Simulation summary

[DFT (r2SCAN)] rhombohedral Zn2Cd2STe3 (space group R3m), keeping the Mg2Zn2STe3 lattice: shear modulus (VRH average) = 17.35 GPa, VRH-averaged elastic modulus E = 46.93 GPa, single-crystal elastic constant C11 = 75.43 GPa, single-crystal elastic constant C12 = 39.34 GPa, single-crystal elastic constant C13 = 38.04 GPa
[PET-MAD-S 1.6 (machine-learned potential)] tetragonal LiNaFr2Te2 (space group P-4m2): shear modulus (VRH average) = 5.76 GPa, VRH-averaged elastic modulus E = 15.17 GPa, single-crystal elastic constant C11 = 23.91 GPa, single-crystal elastic constant C12 = 8.50 GPa, single-crystal elastic constant C13 = 11.07 GPa, single-crystal elastic constant C33 = 16.67 GPa
[MACE-MPA-0 (machine-learned potential)] orthorhombic AlGaInN3 (space group I212121): shear modulus (VRH average) = 84.23 GPa, VRH-averaged elastic modulus E = 215.0 GPa, highest zone-center phonon frequency of the computed cell = 730.1 cm^-1, VRH Poisson's ratio = 0.277, Vickers hardness (empirical model) = 12.72 GPa, longitudinal sound velocity v_l (polycrystalline) = 6.972 km s⁻¹
[PET-OMat-S (machine-learned potential)] rhombohedral InHoSe2 (space group R-3m): shear modulus (VRH average) = 22.39 GPa, VRH-averaged elastic modulus E = 56.11 GPa, single-crystal elastic constant C11 = 68.70 GPa, single-crystal elastic constant C12 = 17.98 GPa, single-crystal elastic constant C13 = 24.53 GPa, single-crystal elastic constant C33 = 70.01 GPa
[MACE-MPA-0 (machine-learned potential)] trigonal Pb8AgCu3Pt4 (space group P-3m1): shear modulus (VRH average) = 18.59 GPa, VRH-averaged elastic modulus E = 50.18 GPa, single-crystal elastic constant C11 = 72.97 GPa, single-crystal elastic constant C12 = 43.05 GPa, single-crystal elastic constant C13 = 39.06 GPa, single-crystal elastic constant C33 = 122.8 GPa
[MACE-MPA-0 (machine-learned potential)] tetragonal ScBiOS2 (space group P4/nmm): shear modulus (VRH average) = 26.27 GPa, VRH-averaged elastic modulus E = 70.17 GPa, single-crystal elastic constant C11 = 126.3 GPa, single-crystal elastic constant C12 = 56.97 GPa, single-crystal elastic constant C13 = 41.33 GPa, single-crystal elastic constant C33 = 111.5 GPa
[EAM (force field)] tetragonal Ni9FeTi2 (space group P4/mmm): shear modulus (VRH average) = 62.85 GPa, VRH-averaged elastic modulus E = 165.3 GPa, single-crystal elastic constant C11 = 197.9 GPa, single-crystal elastic constant C12 = 122.1 GPa, single-crystal elastic constant C13 = 129.1 GPa, single-crystal elastic constant C33 = 182.9 GPa
[PET-OMat-S (machine-learned potential)] hexagonal AlNiTi (space group P63/mmc), keeping the TiPdAl lattice: shear modulus (VRH average) = 31.56 GPa, VRH-averaged elastic modulus E = 83.83 GPa, single-crystal elastic constant C11 = 153.2 GPa, single-crystal elastic constant C12 = 66.72 GPa, single-crystal elastic constant C13 = 51.75 GPa, single-crystal elastic constant C33 = 103.4 GPa
[PET-OMAD-S (machine-learned potential)] orthorhombic K4Au2PBi (space group Amm2): shear modulus (VRH average) = 7.94 GPa, VRH-averaged elastic modulus E = 20.97 GPa, VRH Poisson's ratio = 0.320, longitudinal sound velocity v_l (polycrystalline) = 2.391 km s⁻¹, aggregate shear-wave velocity V_S = 1.231 km s⁻¹, θ_D from elastic constants = 130.2 K
[MACE-MPA-0 (machine-learned potential)] AgCu2MnSe4 (space group Aem2): shear modulus (VRH average) = 12.06 GPa, VRH-averaged elastic modulus E = 33.70 GPa, highest zone-center phonon frequency of the computed cell = 241.6 cm^-1, relative energy E_rel (reference: I-42m ordering) = 6.372 meV atom⁻¹, VRH Poisson's ratio = 0.398, longitudinal sound velocity v_l (polycrystalline) = 3.613 km s⁻¹
[SevenNet-l3i5 (machine-learned potential)] hexagonal GaPtU (space group P-62m): shear modulus (VRH average) = 31.14 GPa, VRH-averaged elastic modulus E = 86.16 GPa, single-crystal elastic constant C11 = 152.0 GPa, single-crystal elastic constant C12 = 89.47 GPa, single-crystal elastic constant C13 = 114.8 GPa, single-crystal elastic constant C33 = 192.8 GPa
[MACE-MPA-0 (machine-learned potential)] monoclinic Ru6AgCo (space group P2/m): shear modulus (VRH average) = 127.9 GPa, VRH-averaged elastic modulus E = 327.5 GPa, VRH Poisson's ratio = 0.281, longitudinal sound velocity v_l (polycrystalline) = 6.054 km s⁻¹, aggregate shear-wave velocity V_S = 3.343 km s⁻¹, θ_D from elastic constants = 459.9 K
[DFT (r2SCAN)] beta-cristobalite SiO2 (space group I-42d): shear modulus (VRH average) = 31.41 GPa, VRH-averaged elastic modulus E = 66.76 GPa, single-crystal elastic constant C11 = 89.45 GPa, single-crystal elastic constant C12 = -42.18 GPa, single-crystal elastic constant C13 = 16.21 GPa [experimental value: SiO2 (amorphous): shear modulus = 32 GPa (293 K); SiO2 (quartz, P3121): Young's modulus = 76 GPa (single crystal, whisker, along whisker axis)]
[SevenNet-l3i5 (machine-learned potential)] tetragonal Au3Li2Gd (space group P4/mmm): shear modulus (VRH average) = 19.24 GPa, VRH-averaged elastic modulus E = 51.96 GPa, single-crystal elastic constant C11 = 63.72 GPa, single-crystal elastic constant C12 = 43.36 GPa, single-crystal elastic constant C13 = 59.11 GPa, single-crystal elastic constant C33 = 115.6 GPa
[MACE-MPA-0 (machine-learned potential)] hexagonal InPd2Te (space group P-6m2): shear modulus (VRH average) = 19.71 GPa, VRH-averaged elastic modulus E = 54.44 GPa, single-crystal elastic constant C11 = 91.09 GPa, single-crystal elastic constant C12 = 73.86 GPa, single-crystal elastic constant C13 = 57.35 GPa, single-crystal elastic constant C33 = 128.4 GPa
[SevenNet-l3i5 (machine-learned potential)] Ru3Cu2 (space group R-3m): shear modulus (VRH average) = 52.65 GPa, VRH-averaged elastic modulus E = 145.4 GPa, single-crystal elastic constant C11 = 329.3 GPa, single-crystal elastic constant C12 = 201.2 GPa, single-crystal elastic constant C13 = 123.1 GPa, single-crystal elastic constant C33 = 299.1 GPa
[PET-OMat-S (machine-learned potential)] trigonal MoV4Si3C8 (space group P3m1): shear modulus (VRH average) = 70.04 GPa, VRH-averaged elastic modulus E = 187.7 GPa, single-crystal elastic constant C11 = 302.4 GPa, single-crystal elastic constant C12 = 131.9 GPa, single-crystal elastic constant C13 = 133.8 GPa, single-crystal elastic constant C33 = 361.4 GPa
[DFT-PBEsol] monoclinic Rb2AsGeH (space group P21/m), keeping the Rb2AsSnH lattice: shear modulus (VRH average) = 8.26 GPa, VRH-averaged elastic modulus E = 20.00 GPa, VRH Poisson's ratio = 0.210, longitudinal sound velocity v_l (polycrystalline) = 2.559 km s⁻¹, aggregate shear-wave velocity V_S = 1.550 km s⁻¹, θ_D from elastic constants = 162.6 K
[MACE-MPA-0 (machine-learned potential)] Ni3CoSn3 (space group Cm): shear modulus (VRH average) = 31.83 GPa, VRH-averaged elastic modulus E = 86.86 GPa, VRH Poisson's ratio = 0.364, longitudinal sound velocity v_l (polycrystalline) = 4.191 km s⁻¹, aggregate shear-wave velocity V_S = 1.936 km s⁻¹, θ_D from elastic constants = 255.0 K
[DFT (r2SCAN)] cubic PtSTe (space group F-43m): shear modulus (VRH average) = 25.18 GPa, VRH-averaged elastic modulus E = 64.80 GPa, single-crystal elastic constant C11 = 74.30 GPa, single-crystal elastic constant C12 = 38.88 GPa, single-crystal elastic constant C44 = 31.87 GPa
[DFT-PBEsol] triclinic Sr2Se3 (space group P-1): shear modulus (VRH average) = 16.51 GPa, VRH-averaged elastic modulus E = 43.75 GPa, VRH Poisson's ratio = 0.325, longitudinal sound velocity v_l (polycrystalline) = 3.683 km s⁻¹, aggregate shear-wave velocity V_S = 1.874 km s⁻¹
[EAM (force field)] orthorhombic AgPd3 (space group Cmmm): shear modulus (VRH average) = 43.20 GPa, VRH-averaged elastic modulus E = 119.6 GPa, VRH Poisson's ratio = 0.384, longitudinal sound velocity v_l (polycrystalline) = 4.429 km s⁻¹, aggregate shear-wave velocity V_S = 1.923 km s⁻¹, θ_D from elastic constants = 261.2 K
[DFT-PBEsol] orthorhombic HfAg2Rb2Se4 (space group C222): shear modulus (VRH average) = 12.47 GPa, VRH-averaged elastic modulus E = 32.00 GPa, VRH Poisson's ratio = 0.283, longitudinal sound velocity v_l (polycrystalline) = 2.707 km s⁻¹, aggregate shear-wave velocity V_S = 1.488 km s⁻¹
[PET-OMat-S (machine-learned potential)] monoclinic AlBa2GeP (space group P21/m), keeping the Ba2AlSnP lattice: shear modulus (VRH average) = 10.14 GPa, VRH-averaged elastic modulus E = 25.95 GPa, VRH Poisson's ratio = 0.280, longitudinal sound velocity v_l (polycrystalline) = 2.969 km s⁻¹, aggregate shear-wave velocity V_S = 1.641 km s⁻¹, θ_D from elastic constants = 165.2 K